DFT results

We ran DFT-LDA on MnP-type NiSi (+2% uniaxial strain along [001]) and found that its N(E) within ~0.2 eV of E_F is 0.311 states/eV per atom. When Hf₂TiC₃ in #139 is calculated with PET-MAD-S 1.6 (machine-learned potential), the G_Hill is 176.5 GPa, the Young's modulus (Voigt–Reuss–Hill average) is 417.8 GPa, the elastic stiffness c11 is 452.6 GPa, the elastic stiffness c12 is 121.4 GPa, the elastic stiffness c13 is 87.01 GPa and the elastic stiffness c33 is 483.8 GPa. We ran vdW-DF-cx on Fe2Pt2PdNi3 in Pmm2 (-3% uniaxial strain along [001]) and found that its net magnetization is 1.1 Bohr magnetons per atom. We ran WC on B2 TiRh and found that its N(E) within ~0.2 eV of E_F is 1.384 states/eV per atom and its mean magnitude of the group velocity on the Fermi surface is 3.539 10⁵ m/s.